Within DFT-PBEsol, ordered Ge$_{1.5}$SnSi$_{0.5}$N$_4$ (space group Pm, no. 6) (uniaxial strain ε = +1% along [100]) is found to have a strain energy E$_s$ of 0.562 meV per atom and a longitudinal stress in uniaxial tension (+) or compression (−) of 1.470 GPa.
Within PET-OMAD-S (machine-learned potential), Sc$_3$BSn (space group Pm-3m, no. 221) is found to have a bulk elastic modulus of 84 GPa.
CuAu-ordered Ga$_{0.5}$Al$_{0.5}$N (-1% (110) biaxial strain) was studied in DFT-PBE, where its unit-cell parameter a equals 3.168 Å, its c-axis length equals 4.418 Å, its mass per unit volume equals 4.671 g cm⁻³, its mean nearest-neighbour distance equals 1.916 Å, its minimum distance from Ga to its nearest neighbors equals 1.962 Å and its longest Ga–neighbour distance in the first coordination sphere equals 1.962 Å.
NbMoO4 (space group Cmmm) (at 2 GPa) was studied in DFT-PBE, where its average volume per atom equals 11 Å3/atom.
AlB$_3$As$_4$ (space group Imm2, no. 44) was studied in GFN1-xTB (tight binding) (remark: doubtful: it relaxed to a cell whose proportions differ from the given one's by over 8%), where its average volume per atom equals 17 Å3/atom.
Ta3FeS6 (space group P6322) (-1.5% uniaxial strain along [0001]) was studied in DFT-PBE, where its density of states within about 0.4 eV of the Fermi energy equals 0.364 states/eV per atom and its largest local spin magnetic moment μ$_{spin}$ equals 0.031 μB.
PtNiCu2 (space group Cm) was studied in DFT-PBE (remark: doubtful), where its spin polarization around the Fermi energy equals -25.50 %.
dinickel germanide (space group P6$_3$/mmc, no. 194) was studied in PET-MAD-S 1.6 (machine-learned potential), where its average volume per atom equals 11 Å3/atom.
Within EAM (force field), NiAl$_7$ (space group P-6m2, no. 187) (+2.25% (0001) biaxial strain) is found to have a strain energy E$_s$ of 6.297 meV per atom and a mean in-plane stress σ$_∥$ (positive = tensile) of 2.688 GPa.
NaInTe2 (space group I4/mcm) was studied in DFT-PBEsol, where its hole effective mass m$_h$* harmonically averaged over directions equals 0.461 mₑ.
ordered Ga$_{0.5}$Al$_{0.5}$P (space group Pmn2$_1$, no. 31) was studied in DFT-PBEsol, where its polycrystalline transverse sound velocity equals 3.840 km s⁻¹ and its Θ$_D$ (elastic) equals 466.1 K.
Within DFT (r2SCAN), CdVO3 (space group Cmcm) is found to have a largest local spin magnetic moment μ$_{spin}$ of 1.021 μB.
NbTi$_2$MoN$_4$ (space group P4/mmm, no. 123) (at 8 gigapascals) was studied in DFT-PBE, where its density of states within about 0.2 eV of the Fermi energy equals 0.521 states/eV per atom.
Within MACE-MPA-0+D3(BJ) (machine-learned potential), Ga6P3As2Sb (space group Cm) is found to have an average volume per atom of 22 Å3/atom.
Within MACE-MPA-0 (machine-learned potential), β-Si3N4 (space group P63/m) (started as P63) is found to have a bulk elastic modulus of 239 GPa. Experiment gives it a bulk modulus of 225 GPa (β, ceramic, sintered with 2 wt% Al2O3 and 6 wt% Y2O3, over 99.5% dense).
Within LAK, orthorhombic PdSn (+2% (100) biaxial strain) is found to have a theoretical band gap of 0.0 eV. In experiments on unstrained PdSn (B31, Pnma), the band gap is 0 eV (a metal, no gap).
Mn7FeNi8 (space group Fmmm) was studied in DFT-PBE, where its net spin moment equals 2.2 μB per atom.
Co$_4$GePt (space group P-6m2, no. 187) was studied in MACE-MPA-0 (machine-learned potential), where its C$_{44}$ equals 26.48 GPa.
Within DFT (r2SCAN), HfZr3Se8 (space group C2/m) (-1.2% uniaxial strain along [100]) is found to have a unit-cell parameter a of 16.07 Å, a b lattice parameter of 3.868 Å, a c-axis length of 12.11 Å, a mass per unit volume of 5.800 g cm⁻³, a mean nearest-neighbour distance of 2.674 Å and a minimum distance from Zr to its nearest neighbors of 2.676 Å.
Within WC, LiAg$_2$Cd (space group Fm-3m, no. 225) (at the lattice parameters of ScAg$_2$Cd) is found to have a density of states within about 0.2 eV of the Fermi energy of 0.324 states/eV per atom and a Fermi velocity averaged over the Fermi surface of 11.21 10⁵ m/s.
SrAl$_2$NbO$_6$ (space group I-42m, no. 121) was studied in DFT-PBE, where its density of states within about 0.2 eV of the Fermi energy equals 0.482 states/eV per atom.
InGa5P6 (space group Cm) (-1.5% biaxial strain in the (001) plane) was studied in PET-OMat-S+D3(BJ) (machine-learned potential), where its strain energy E$_s$ equals 3.928 meV per atom and its mean in-plane stress σ$_∥$ (positive = tensile) equals -2.022 GPa.
Mg2TiO4 (space group Fd-3m) (on the lattice of Mg2SiO4) was studied in PBE+U, where its theoretical smallest direct gap equals 4.970 eV.
Mg5AgAuZn5 (space group Pm) (-1% biaxial strain in the (010) plane) was studied in DFT-PBEsol, where its theoretical band gap equals 0.0 eV.